formula	space group	case	functional	remark	result	experiment
L12 Ni3Pt (111)	#221	4.2 Å thick film	DFT-LDA	-	electronic density of states near the Fermi level (within about 0.2 eV) 2.005 states/eV per atom; spin polarization near E_F -74.60 %; maximum local spin moment 0.728 Bohr magnetons	-
Pt2Ni6GeSi7	Pm	-	GGA-PBE	-	electronic density of states near the Fermi level (within about 0.4 eV) 0.307 states/eV per atom	-
Ru2NbTa	#123	-	GGA-PBE	-	electronic density of states near the Fermi level (within about 0.2 eV) 0.876 states/eV per atom	-
eta-AuSn4	Ccce	(001) surface, 9.8 Å film	GGA-PBEsol	-	E_vac − E_F 4.3 eV	-
Ga4PtRhLi2 (10-10)	#166	5.0 Å thick film	AM05	-	electronic density of states near the Fermi level (within about 0.2 eV) 0.425 states/eV per atom	-
wurtzite BP (10-10)	#186	13.8 Å thick film	PBE+D3(BJ)	-	electron affinity χ 4.5 eV	-
FeB-type TiSi	Pnma	-	r²SCAN	doubtful: it includes the strain energy of another functional's geometry	formation energy from the elements -0.8 eV/atom	formation enthalpy = -39.2 kcal/mol (orthorhombic)
Os2CsO6	#141	Cs-site K (K_Cs), substituted fraction x = 1/4	GGA-PBEsol	-	electronic density of states near the Fermi level (within about 0.4 eV) 0.591 states/eV per atom	-
NiAs	-	(11-20)-oriented slab, about 7 Å thick, with cobalt in place of the outermost nickel	GGA-PBEsol	-	average distance from each atom to its closest neighbor 2.295 Å; vertical distance between the top and bottom atoms 5.722 Å; d_NN between a substituted site and the rest of the film 2.235 Å	-
BiCsF6 (11-20)	#148	4.1 Å thick film	r²SCAN+rVV10	-	theoretical direct gap E_g,dir 3.669 eV	-
TiZr2Pb2BaO9	#156	-	GGA-PBE	-	harmonic mean of the directional hole effective masses 1.707 m0; max. Γ phonon freq. (computed cell) 765.3 cm^-1	-
SnNi2Ru2GeSi2	#6	-	r²SCAN	-	V/N 14 Å³/atom	-
Ti7NbC4	R3m	Cl substituting for C (next to 1 Nb and 5 Ti), 25% Cl	GGA-PBE	-	electronic density of states near the Fermi level (within about 0.4 eV) 0.735 states/eV per atom	-
MoRu	P-6m2	-	GGA-PBE	-	lattice parameter a 2.769 Å; c-axis lattice parameter 4.449 Å; volumetric mass density 11.07 g cm⁻³; average distance from each atom to its closest neighbor 2.740 Å; minimum nearest-neighbour distance 2.740 Å	-
HgCuBa2S4	#123	Hg-site Ga (Ga_Hg), substituted fraction x = 1/4	r²SCAN+SOC	-	electronic density of states near the Fermi level (within about 0.4 eV) 0.096 states/eV per atom	-
Pt6Si2Ge	#174	-	rSCAN	-	electronic density of states near the Fermi level (within about 0.4 eV) 0.194 states/eV per atom	-